Simulation summary

Formula, Space group, System, Functional, Average outward displacement of the defect's nearest neighbors [Å], max. displacement of host atoms [Å]
Ba2ZrTiO6, "Fm-3m, cubic", "neutral Ba vacancy, supercell of 30 atoms", PBEsol, 0.048, 0.075
Ta2NbC3, "P-3m1, trigonal", "neutral antisite Ta on the Nb sublattice, supercell of 24 atoms", LDA, -0.010, 0.010